DFT results

Mg/Zr co-substituted wurtzite Al0.75Sc0.25N with cation-site fractions of 4.17% Mg and 4.17% Zr, zero external stress, random alloy modelled by one Al32Sc12Zr2Mg2N48 SQS by PBEsol → longitudinal sound speed along c at open circuit 8.54 km/s
wurtzite AlN with 8.33% B on the cation sublattice, (0001) film, in-plane biaxial strain 0%, a single quasi-random Al44B4N48 configuration by PBEsol (remark: not checked against measurements) → longitudinal sound speed along c at open circuit 10.94 km/s
wurtzite ZnO with 8.33% Ca on the cation sublattice, (0001) film, in-plane biaxial strain +2%, a single quasi-random Zn44Ca4O48 configuration by r2SCAN (remark: not checked against measurements) → longitudinal sound speed along c at open circuit 5.91 km/s
wurtzite AlN with 16.7% Gd on the cation sublattice, (0001) film, in-plane biaxial strain +2%, a single quasi-random Al40Gd8N48 configuration by LDA (remark: not checked against measurements) → longitudinal sound speed along c at open circuit 8.13 km/s
wurtzite GaN with 16.7% Y on the cation sublattice, (0001) film, in-plane biaxial strain -3%, a single quasi-random Ga40Y8N48 configuration by LDA (remark: not checked against measurements) → longitudinal sound speed along c at open circuit 7.48 km/s
Mg/Ti co-substituted wurtzite GaN with cation-site fractions of 8.33% Mg and 8.33% Ti, (0001) film, in-plane biaxial strain -2%, a single quasi-random Ga40Mg4Ti4N48 configuration by PBEsol (remark: not checked against measurements) → longitudinal sound speed along c at open circuit 7.98 km/s
Mg/Si co-substituted wurtzite Al0.75Sc0.25N with cation-site fractions of 4.17% Mg and 4.17% Si, zero external stress, random alloy modelled by one Al32Sc12Si2Mg2N48 SQS by r2SCAN+rVV10 → longitudinal sound speed along c at open circuit 9.31 km/s
wurtzite AlN with 16.7% Sc on the cation sublattice, (0001) film, in-plane biaxial strain +1%, a single quasi-random Al40Sc8N48 configuration by LDA (remark: not checked against measurements) → longitudinal sound speed along c at open circuit 9.41 km/s
Ca/Ti co-substituted wurtzite AlN with cation-site fractions of 8.33% Ca and 8.33% Ti, (0001) film, in-plane biaxial strain -3%, a single quasi-random Al40Ca4Ti4N48 configuration by LDA (remark: not checked against measurements) → longitudinal sound speed along c at open circuit 10.36 km/s
w-AlN with 6.25% Hf and 2.08% compensating vacancies on the cation sublattice, zero external stress, random alloy modelled by one Al44Hf3N48 SQS by r2SCAN → longitudinal sound speed along c at open circuit 9.62 km/s
Mg/Zr co-substituted wurtzite AlN with cation-site fractions of 8.33% Mg and 8.33% Zr, (0001) film, in-plane biaxial strain +1%, a single quasi-random Al40Mg4Zr4N48 configuration by r2SCAN (remark: not checked against measurements) → longitudinal sound speed along c at open circuit 9.63 km/s
Zn/Hf co-substituted wurtzite AlN with cation-site fractions of 4.17% Zn and 4.17% Hf, zero external stress, random alloy modelled by one Al44Zn2Hf2N48 SQS by HSE06 → longitudinal sound speed along c at open circuit 9.96 km/s
w-GaN with 18.8% Ti and 6.25% compensating vacancies on the cation sublattice, zero external stress, random alloy modelled by one Ga36Ti9N48 SQS by HSE06 (remark: not checked against measurements) → longitudinal sound speed along c at open circuit 7.56 km/s
Mg/Ta co-substituted wurtzite GaN with cation-site fractions of 25% Mg and 12.5% Ta, zero external stress, random alloy modelled by one Ga30Mg12Ta6N48 SQS by HSE06 (remark: not checked against measurements) → longitudinal sound speed along c at open circuit 6.78 km/s
wurtzite ZnO with Be on 25% of the cation sites, stress-free, one quasi-random Zn36Be12O48 cell by PBEsol (remark: not checked against measurements) → longitudinal sound speed along c at open circuit 6.89 km/s
w-GaN with 18.8% Zr and 6.25% compensating vacancies on the cation sublattice, zero external stress, random alloy modelled by one Ga36Zr9N48 SQS by LDA (remark: not checked against measurements) → longitudinal sound speed along c at open circuit 7.07 km/s
wurtzite GaN with 33.3% Sc on the cation sublattice, (0001) film, in-plane biaxial strain +2%, a single quasi-random Ga32Sc16N48 configuration by r2SCAN (remark: not checked against measurements) → longitudinal sound speed along c at open circuit 6.84 km/s
wurtzite GaN with 16.7% B on the cation sublattice, (0001) film, in-plane biaxial strain -1%, a single quasi-random Ga40B8N48 configuration by LDA (remark: not checked against measurements) → longitudinal sound speed along c at open circuit 8.04 km/s
wurtzite BeO with Zn on 50% of the cation sites, stress-free, one quasi-random Be24Zn24O48 cell by r2SCAN+rVV10 (remark: not checked against measurements) → longitudinal sound speed along c at open circuit 8.05 km/s
Hf,C-codoped wurtzite Al0.67Sc0.33N with 2.08% of the cation sites occupied by Hf and 2.08% of the anion sites by C, zero external stress, random alloy modelled by one Al31Sc16HfCN47 SQS by r2SCAN → longitudinal sound speed along c at open circuit 8.49 km/s
wurtzite Al0.67Sc0.33N with 16.7% Ga on the cation sublattice, (0001) film, in-plane biaxial strain +1%, a single quasi-random Al24Sc16Ga8N48 configuration by PBEsol (remark: not checked against measurements) → longitudinal sound speed along c at open circuit 7.83 km/s
Zn/Ti co-substituted wurtzite AlN with cation-site fractions of 8.33% Zn and 8.33% Ti, (0001) film, in-plane biaxial strain +1%, a single quasi-random Al40Zn4Ti4N48 configuration by LDA (remark: not checked against measurements) → longitudinal sound speed along c at open circuit 9.57 km/s
wurtzite ZnO with 16.7% Ca on the cation sublattice, zero external stress, random alloy modelled by one Zn40Ca8O48 SQS by r2SCAN+rVV10 (remark: not checked against measurements) → longitudinal sound speed along c at open circuit 6.02 km/s
wurtzite Al0.75Sc0.25N with 8.33% Lu on the cation sublattice, zero external stress, random alloy modelled by one Al32Sc12Lu4N48 SQS by PBEsol → longitudinal sound speed along c at open circuit 7.82 km/s
Mg/Zr co-substituted wurtzite GaN with cation-site fractions of 16.7% Mg and 16.7% Zr, (0001) film, in-plane biaxial strain -2%, a single quasi-random Ga32Mg8Zr8N48 configuration by PBEsol (remark: not checked against measurements) → longitudinal sound speed along c at open circuit 7.19 km/s
wurtzite AlN with 4.17% La on the cation sublattice, zero external stress, random alloy modelled by one Al46La2N48 SQS by r2SCAN → longitudinal sound speed along c at open circuit 10.43 km/s
Be/Ge co-substituted wurtzite AlN with cation-site fractions of 8.33% Be and 8.33% Ge, zero external stress, random alloy modelled by one Al40Be4Ge4N48 SQS by r2SCAN → longitudinal sound speed along c at open circuit 10.63 km/s
Mg/Ta co-substituted wurtzite AlN with cation-site fractions of 16.7% Mg and 8.33% Ta, (0001) film, in-plane biaxial strain +2%, a single quasi-random Al36Mg8Ta4N48 configuration by LDA (remark: not checked against measurements) → longitudinal sound speed along c at open circuit 8.24 km/s
wurtzite AlN with Ga on 66.7% of the cation sites, stress-free, one quasi-random Ga32Al16N48 cell by LDA → longitudinal sound speed along c at open circuit 8.82 km/s
Na/In co-substituted wurtzite ZnO with cation-site fractions of 8.33% Na and 8.33% In, zero external stress, random alloy modelled by one Zn40Na4In4O48 SQS by PBEsol (remark: not checked against measurements; the gap is narrow, which makes responses unsure) → longitudinal sound speed along c at open circuit 5.84 km/s
wurtzite AlN with Sb on 8.33% of the cation sites, stress-free, one quasi-random Al44Sb4N48 cell by LDA → longitudinal sound speed along c at open circuit 9.59 km/s
wurtzite AlN with Sc on 25% of the cation sites, (0001) film at -2% biaxial strain, one quasi-random Al36Sc12N48 cell by LDA (remark: not checked against measurements) → longitudinal sound speed along c at open circuit 9.55 km/s